Crystal	Case	Theory	Remark	Shift of the onset of the O K-edge absorption (relative to the same atom without the defect) [eV]	Shift of the centroid of the O K-edge absorption (relative to the same atom without the defect) [eV]
non-crystalline InGaZnO4 formed by cooling at 3 kelvin per picosecond	O atom (neighbours Ga at 1.81 Å (which has 4 O), Zn at 1.94 Å (5 O), Zn at 1.99 Å (3 O); 2.85 Å from the defect) at an O vacancy (charge 0; the missing O was bonded to 1 In, 1 Ga and 1 Zn; nearest metals In at 1.7 Å, Zn at 2.0 Å, Ga at 2.1 Å, Zn at 2.8 Å and Ga at 3.1 Å)	LAK with a full core hole on r2SCAN geometries	such values missed their lab check; a learned potential made the glass; it may ionize in a larger cell	-0.41	0.17
amorphous mixed oxide of indium, gallium and zinc in the atomic proportions 1:4:1	O atom (of a hydroxyl; neighbours Ga at 1.93 Å (which has 4 O), In at 2.21 Å (5 O); H at 0.974 Å; 0.97 Å from the defect) at interstitial H (charge +1; as a hydroxyl; nearest metals Ga at 2.4 Å, Ga at 2.6 Å, In at 2.6 Å, Zn at 2.8 Å and In at 3.3 Å)	r2SCAN with a full core hole	such values missed their lab check; a learned potential made the glass; includes a lasting rearrangement of the glass	1.88	0.86
amorphous Ga-Zn oxide (Ga:Zn = 2:1)	O atom (of a hydroxyl; neighbours Ga at 1.94 Å (which has 5 O), Ga at 2.01 Å (5 O); H at 0.983 Å; 0.98 Å from the defect) at interstitial H (charge +1; as a hydroxyl; nearest metals Ga at 2.4 Å, Ga at 2.5 Å, Zn at 2.8 Å, Zn at 2.9 Å and Zn at 3.3 Å)	LAK with a full core hole on r2SCAN geometries	such values missed their lab check; a learned potential made the glass; includes a lasting rearrangement of the glass	2.11	0.93
amorphous GaZnO_x (Ga/Zn = 5/1)	O atom (neighbours Ga at 1.84 Å (which has 3 O), Ga at 1.86 Å (4 O), Zn at 1.87 Å (4 O); 2.96 Å from the defect) at an O vacancy (charge 0; the missing O was bonded to 3 Ga; nearest metals Ga at 1.5 Å, Ga at 1.6 Å, Ga at 2.2 Å, Ga at 3.4 Å and Ga at 3.7 Å)	r2SCAN with half a core hole	such values missed their lab check; a learned potential made the glass	-0.34	-0.20